Simulation summary

Calculations on Lu₂Ni₂Al [Immm, #71] with PBEsol (remark: not checked against measurements) yield a total Fermi surface area, summed over both spins of 23.2 Å⁻², a mean Fermi velocity vF of 4.79 ×10⁵ m/s and a DOS at EF of 0.572 states/(eV atom). With r²SCAN+SOC, we obtain for Sc₃OsC₄ [Immm, #71] (remark: not checked against measurements; the lattice has imaginary phonons at 295 K in one or more functionals) a total Fermi surface area, summed over both spins of 16.4 Å⁻², a mean Fermi velocity vF of 4.20 ×10⁵ m/s and a DOS at EF of 0.332 states/(eV atom). Calculations on HfOsP [P-62m, #189] with LAK (remark: not checked against measurements; the lattice has imaginary phonons at 295 K in one or more functionals) yield a total Fermi surface area, summed over both spins of 18.7 Å⁻², a mean Fermi velocity vF of 3.55 ×10⁵ m/s and a DOS at EF of 0.639 states/(eV atom). With r²SCAN, we obtain for Nb3B4 [Immm] (remark: not checked against measurements) a total Fermi surface area, summed over both spins of 29.1 Å⁻², a mean Fermi velocity vF of 7.31 ×10⁵ m/s and a DOS at EF of 0.276 states/(eV atom).